First-principles data

When the band of the antisymmetric Hf-N stretch of N bonded to two C and Hf (mixed with the rock of CH3 bonded to C; one mode per cell) at the reacting site after the step Si-H* + Hf(NEtMe)4 → Si-Hf(NEtMe)3* + HNEtMe on Si(111) with each topmost Si atom capped by a single H (lateral cell size 1.2 nm²) is calculated with rev-vdW-DF2 (remark: the product may have lower forms), the mean length of the bonds involved in the stretch is 2.021 Å.
We ran HSE06 at r2SCAN's lattice on tantalum substituting for zirconium adjacent to silicon substituting for zirconium in monoclinic O2Zr (defect charge +1, C1 point symmetry) and found that its ⟨d(Si–O)⟩ over 3 O neighbors of the defect Si is 1.657 Å.
When a Ga atom (neighbours O at 1.80, 1.85, 1.87 and 1.89 Å; nearest metal Ga at 3.25 Å; 2.45 Å from the defect) at interstitial H (charge +1; as a hydroxyl; nearest metals In at 2.5 Å, Ga at 2.5 Å, Zn at 2.9 Å, In at 2.9 Å and In at 3.1 Å) in amorphous multicomponent oxide with In, Ga and Zn cations in a mole ratio of 5:1:3 is calculated with r²SCAN (remark: not checked against measurements; a learned potential made the glass; includes a lasting rearrangement of the glass; without the cell's charged background, about 0.2 eV higher per unit of positive charge; with the core hole its sign may differ), the Ga 1s XPS binding energy shift (initial-state approximation) referenced to the mean of all Ga sites in the defect-free film is 0.28 eV and the initial-state ΔBE(Ga 1s) vs. the same atom without the defect is 0.17 eV.
We ran DD-PBE0 on HSE06 geometries on silicon substituting for phosphorus in cubic GaP (spin-1/2 center with charge 0, near-Cs symmetry) (remark: probably depends on the cell's size; sensitive to the k-mesh) and found that its spin population summed over all Ga atoms is 0.20 electrons, its spin population summed over all P atoms is 0.63 electrons and its spin population summed over all Si atoms is 0.17 electrons.